First-principles data

With r²SCAN, we obtain for LaNb2Ru3 (P4/mmm) (remark: without LO-TO splitting) a highest-frequency Γ mode without LO–TO splitting of 267 cm⁻¹.